Computed values

HSE06 on r2SCAN geometries predicts that an O atom (bonded to 2 In, 1 Ga and 1 Zn; 2.50 Å from the defect) at an O vacancy holding two H (charge +2; as one H on metal and a hydroxyl; the missing O was bonded to 4 In; nearest metals In at 2.3 Å, In at 2.3 Å, In at 2.3 Å, In at 2.6 Å and Ga at 3.6 Å) in InGaZnO₄ (amorphous, low density, 5.53 g/cm³) (remark: such values missed their lab check; a learned potential made the glass) has a quadrupole coupling C_Q of ¹⁷O of 3.11 MHz.